* bare monoclinic HfO2(-111), band of the antisymmetric Hf-O stretch of O bonded to two Hf (one mode per cell) at the reacting site after the step HfCl3* → HfCl2* + Cl* (earlier: HfCl4 dissociates at its bond to Cl), 1.3 nm² cell: r2SCAN+rVV10 (remark: such values missed their lab check in r2SCAN+rVV10; the product may have lower forms) harm. freq. 768 1/cm
* amorphous In-Ga-O with In:Ga = 1:2, O atom (neighbours Ga at 1.81 Å (which has 4 O), Ga at 1.83 Å (4 O), Ga at 2.04 Å (4 O); 2.42 Å from the defect) at an O vacancy holding two H (charge 0; as two H on metals; the missing O was bonded to 1 In and 2 Ga; nearest metals Ga at 2.0 Å, Ga at 2.2 Å, In at 2.3 Å, Ga at 2.8 Å and Ga at 3.5 Å): HSE06 on r2SCAN geometries (remark: such values missed their lab check; a learned potential made the glass) ¹⁷O C_Q 6.09 MHz, asymmetry parameter of the nuclear quadrupole interaction 0.64
* magnesia, nitrogen incorporated on the oxygen sublattice neighboring scandium incorporated on the magnesium sublattice, charge 0, atom: Mg with 1 N at 2.10 Å and 5 O at 2.12 to 2.13 Å, 2.1 Å from the defect: HSE06 ΔSCF on r2SCAN geometries (remark: such values missed their lab check, which had only other elements; the frozen core may make Mg's shifts 10 to 20% too large) binding-energy shift of the Mg 2p photoemission peak from its position in the defect-free material -0.48 eV
* amorphous Ga-Zn-O with Ga:Zn = 5:1, O atom (neighbours Ga at 1.79 Å (which has 4 O), Ga at 1.91 Å (5 O), Ga at 2.01 Å (4 O); 2.52 Å from the defect) at interstitial H (charge -1; as H on metal; nearest metals Ga at 1.6 Å, Ga at 2.3 Å, Ga at 2.6 Å, Ga at 3.0 Å and Ga at 3.2 Å): HSE06 on r2SCAN geometries (remark: such values missed their lab check; a learned potential made the glass; usually not the lowest form at this charge) ¹⁷O C_Q 5.60 MHz, asymmetry parameter of the nuclear quadrupole interaction 0.69
* ZnTe (F-43m) with P on 3.12% of the Te sites (5.6×10²⁰ cm⁻³), periodic array of neutral dopants, at the undoped r2SCAN+rVV10 lattice, no spin-orbit coupling: LAK on r2SCAN geometries (remark: not checked against measurements) CBM-referenced L-valley energy of the dopant-free host 0.255 eV, doping shift ΔEL − ΔEc of the CB valley at L relative to the band edge 0.024 eV
* surface reaction Rh(cyclo[C(CHCH₃)CHCHCHCH])_ads → Rh_ads + cyclo[C(CHCH₃)CHCHCHCH]_ads on Rh(211): harmonic transition-state theory on r2SCAN+rVV10//rev-vdW-DF2 (remark: the same calculation in rev-vdW-DF2 missed its lab check on barriers; an adsorbate's ring lies on the surface, and has nearly left its metal; close to its periodic image, so may depend on the cell's size; the slab's lower magnetic state isn't used) log10 of the rate constant of the forward reaction in s⁻¹ at 200 °C 8.1, log10 of the rate constant of the forward reaction in s⁻¹ at 300 °C 8.9, log10 of the rate constant of the forward reaction in s⁻¹ at 400 °C 9.5
* bilayer of GaSe-type Ga2SSe (S-Ga-Ga-Se from the bottom) on GaSe sliding from AbbA BaaB to AbbA CbbC stacking, sites lettered from the bottom, anions in capitals, strained to a common lattice: LDA (remark: not checked against measurements) lattice constant a 3.662 Å, change in the electrostatic potential jump, upper minus lower vacuum 0.9 mV, switchable 2D polarisation (half the magnitude of the change in vertical dipole per unit area) 0.004 pC/m, sliding barrier out of AbbA CbbC stacking 14.55 meV per unit cell, sliding barrier per area (out of AbbA CbbC stacking) 1.253 meV/Å², sliding barrier per unit cell out of AbbA BaaB stacking 13.88 meV per unit cell
* Cu-doped Σ9 (114)[1-10] symmetric tilt grain boundary in bcc W, substituting for W, 2.35 solute atoms per nm²: PBEsol + Landauer transport (remark: the same calculation in r2SCAN missed its lab check on pure metals' clean boundaries; the functionals differ widely on the added resistance; may not be converged) excess specific resistance relative to the clean boundary 0.010 fΩ m², resistance-area product 1.24 fΩ m², 1 − T̄ (T̄ = mean electron transmission probability) 54.1 %, Landauer conductance divided by cross-sectional area 0.4369 ×10¹⁵ S/m²
* Si3N4 on the polar faces of Al0.25Ga0.75N, N atom (bonded to 1 N at 1.52 Å, 2 Si at 1.90 to 1.92 Å and 1 Ga at 2.13 Å; 0.0 Å from the defect's centre; 1.4 Å into the amorphous Si3N4 from the interface at the metal face (0001) of Al0.25Ga0.75N) at an N dangling bond (backed by two Si and one Ga) (charge +1; 1.4 Å into the amorphous Si3N4 from the interface at the metal face (0001) of Al0.25Ga0.75N) in a stack: PBEsol ΔSCF on HSE06 geometries (remark: atoms' shifts narrowly missed their lab check; one small model of the interface; includes this model's interface dipole) ΔBE(N 1s) vs. the interior average of defect-free Al₀.₂₅Ga₀.₇₅N 2.49 eV, initial-state component of the N 1s binding-energy shift, referenced to the average peak position inside the pristine Al₀.₂₅Ga₀.₇₅N 2.37 eV, N 1s final-state shift vs. the average peak position in the interior of the pristine Al₀.₂₅Ga₀.₇₅N 0.12 eV
* GaN (0001) face bearing NH₃ on one in four first-layer Ga atoms and NH₂ on all the others, once Br has displaced 1.0 NH₂/nm², 1.05 nm² cell: r2SCAN+rVV10 (remark: the polar slab has an unscreened field) mean Bader charge before modification of surface Ga bonded to 1 Br of the added atoms 1.69 e, mean Bader charge of surface Ga bonded to 1 added Br, after modification 1.61 e, dbb(Ga–N), mean over intact back bonds, before modification, surface Ga bonded to 1 added Br 1.948 Å, ⟨d(Ga–N)⟩ of the intact back bonds after modification for surface Ga bonded to 1 of the added Br atoms 1.920 Å
* pristine Si(001)(2×1), band of the twist of GeH2 bonded to two Ge (one mode per cell) at the reacting site after the step Ge2H6(g) → Ge2H5* + H* (at the two atoms of one dimer (bare Si and bare Ge)), 2.4 nm² cell: PBEsol (remark: the product may have lower forms) harm. freq. 584 1/cm
* gas-phase dissociative ionization e⁻ + Zr(NMe2)(OH) → Zr(OH) + NMe2⁺ (rearranged) + 2 e⁻: r2SCAN-D4//ωB97X-D3(BJ) (remark: not checked against measurements; a ground state's spin is unsure) thermodynamic threshold (T = 0 K) 9.72 eV
* hydroxylated α-Al₂O₃(0001) surface with 15.3 nm⁻² of bridging OH, reaction O-H* + (O)2Ti(OiPr)2* → (O)3Ti(OiPr)* + iPrOH (later ligand exchange; following O-H* + Ti(OiPr)4 → O-Ti(OiPr)3* + iPrOH and then O-H* + O-Ti(OiPr)3* → (O)2Ti(OiPr)2* + iPrOH; the grafted Ti is bonded to two O and one OH of the surface), 1.37 nm² cell: transition-state theory on RPBE//r2SCAN+rVV10 (remark: r2SCAN+rVV10 missed its lab check on barriers; the products lie above the transition state) log₁₀(k/s⁻¹) from the initial state at 100 °C 8.4, log₁₀(k/s⁻¹) from the initial state at 200 °C 9.3, log₁₀(k/s⁻¹) from the initial state at 300 °C 9.9, log₁₀(k/s⁻¹) from the initial state at 400 °C 10.4
* SiH₂Cl₂ adsorbed on silicon-terminated CoSi₂(111) with a precoverage of 4.0 cyclopentadienyl per nm², 1.49 nm² cell: rev-vdW-DF2 (remark: this method missed its lab check on clean surfaces; the layer has a lower arrangement that the search missed) E_ads (negative if bound) -0.43 eV
* bare rutile GeO2(110), etch step CHF3(g) → CHF2 (on 1 O) + F (on 1 Ge) (CHF3 breaking its C-F bond), 1.07 nm² cell: transition-state theory on rev-vdW-DF2//r2SCAN+rVV10 (remark: not checked against measurements; a lower path may exist; sensitive to the slab's thickness) log10 reaction rate (s⁻¹ per free site, from gas, 1 Torr, 25 °C) -10.1, log10 reaction rate (s⁻¹ per free site, from gas, 1 Torr, 250 °C) -5.3, log10 reaction rate (s⁻¹ per free site, from gas, 1 Torr, 600 °C) -2.5, log₁₀ of the surface reaction rate constant k (s⁻¹) from the adsorbed state at 25 °C -6.4, log₁₀ of the surface reaction rate constant k (s⁻¹) from the adsorbed state at 250 °C 1.5, log₁₀ of the surface reaction rate constant k (s⁻¹) from the adsorbed state at 600 °C 5.7
* reaction of adsorbed MoCl₄ with adsorbed SiCl₃ to adsorbed MoCl₃ and adsorbed SiCl₄ on Mo/Si-terminated tetragonal MoSi₂(110): harmonic transition-state theory on rev-vdW-DF2 (remark: this method missed its lab check on barriers) log₁₀(k1/s⁻¹), forward step, per site with θ = 1 for each adsorbed reactant, T = 200 °C 2.0, log₁₀(k1/s⁻¹), forward step, per site with θ = 1 for each adsorbed reactant, T = 300 °C 4.0, log₁₀(k1/s⁻¹), forward step, per site with θ = 1 for each adsorbed reactant, T = 400 °C 5.4, lg(k_rev/s⁻¹) at 300 °C, site-normalised, unit coverages 10.6
* h-BN in P63/mmc, O on N's site next to O on N's site, at the measured lattice, charge -1, spin 1/2, about C1 symmetry, nucleus: O with 2 B at 1.37 Å, part of the defect, 2.56 Å from the atom with the most spin: HSE06 ¹⁷O A_iso -3.99 MHz, ¹⁷O anisotropic HFCC A_aniso (A∥ = A_iso + 2A_aniso) -0.68 MHz, atomic spin population (Voronoi partitioning) 0.007 electrons, integrated p spin density inside the atomic PAW sphere 0.002 electrons
* reaction Ru(CH2CHCH2)2(cod)* + O* → Ru(CH2CHCH2)(CH2CCH2)(cod)* + OH* on Ru(0001) precovered with 7.5 O per nm², 1.59 nm² cell, cod: 1,5-cyclooctadiene: rev-vdW-DF2 C-H bond length in the transition state (breaking bond) 1.58 Å, d(H–O) at the transition state for the incipient bond 1.11 Å, absolute value of the transition-state imaginary frequency, frozen slab 594 1/cm, total net Bader charge of the adsorbed species in the TS geometry -0.40 e, ZPE correction to Ea,fwd -0.17 eV
* formation of Nb(SiCl₃)(CH₃)₃Cl from Nb(CH₃)₃Cl₂ and SiCl₂ via gas-phase insertion: PBE0-D3(BJ)//ωB97X-D3(BJ) (remark: the same calculation in ωB97M-V missed its lab check on transition metals' reaction enthalpies) enthalpy of reaction at 298 K -112.1 kJ mol⁻¹
* F-43m phase of GaAs with Zr-for-Ga substitution at 6.25% of the Ga positions (doping level 1.4×10²¹ cm⁻³), periodic array of neutral dopants, at the undoped r2SCAN lattice, no spin-orbit coupling: r2SCAN (remark: not checked against measurements) impurity scattering potential for electrons (rms matrix element times cell volume) at q = 1.11 Å⁻¹ and 0.41 eV from the conduction band edge 71 eV Å³
* aluminium nitride, carbon incorporated on the nitrogen sublattice neighboring hydrogen at an interstitial site, charge +1, Cs symmetry, local vibrational mode: the 2nd highest of 2, a bend or wag of H across its bond to C: r2SCAN (remark: may lie within the host's longitudinal optical band) KE(defect H)/KE(mode) 0.72, kinetic energy distribution (KED) fraction for the more strongly contributing of 2 Al atoms located 2.02 Å from the defect C 0.06, proportion of the vibrational mode's kinetic energy carried by an Al neighbour 2.02 Å away from the C of the defect (lesser share of 2 such neighbours) 0.06, inclination to the c axis of the motion of the hydrogen atom in the defect 90 °
* SiHCl₂ adsorbed on Si-terminated PtSi(011) (axes b < a < c) with 6.3 Cl per nm² adsorbed beforehand, 1.58 nm² cell: optB88-vdW//rev-vdW-DF2 (remark: the same calculation in rev-vdW-DF2 missed its lab check on clean surfaces) E_form (ref. HCl(g), SiH₄(g), H₂(g)) -1.84 eV, shift in adsorption energy vs. the clean surface (positive if weaker) 0.88 eV
* fluorinated anatase TiO₂(101) with an F coverage of 10.3 nm⁻², reaction Ti(HCOO)* + 3 F* → Ti vacancy + TiF3(HCOO)(g) at a top Ti atom (originally bonded to 4 O and 2 F), 1.16 nm² cell: ωB97M-V//r2SCAN+rVV10 (remark: not checked against measurements) energy cost of releasing the etch product from the surface into the gas phase 3.59 eV
* InAl3P4 in P-43m, interstitial K, an ordered alloy: r2SCAN (remark: this charge state isn't settled) nearest-neighbour K–P distance, charge state -1 2.75 Å